First-principles data

monoclinic Mn<sub>2</sub>Fe<sub>3</sub>Ni<sub>2</sub> (100) in C2/m, film thickness 4.9 Å; DFT-PBEsol (remark: not the ground state); surface energy 3.12 J/m2
cubic Fe<sub>26</sub>Ir in Fm-3m; DFT-HSE06; density of states within about 0.4 eV of the Fermi level 0.491 states/eV per atom; spin polarisation near the Fermi level -54.91 %; largest spin moment on one atom 2.981 μB